First-principles data

Compound  System  Method  Remark  lg θeq for molecular adsorption at 250 °C, with no reactions considered
amorphous HfO2 with 6.7 OH per 100 Å² of surface  bis(ethylcyclopentadienyl)ruthenium adsorbed on a full inhibitor layer of (dimethylamino)trimethylsilane (bound by SiMe3(NMe2) + H* → SiC3H9* + C2H7N; 2.5 per nm²), less one molecule per cell,, cell footprint 1.19 nm², gas pressure set to 10 Pa  transition-state theory on optB88-vdW//r²SCAN+rVV10  not checked against measurements; one patch of a glass that a learned potential made; with estimated vibrations  -2.5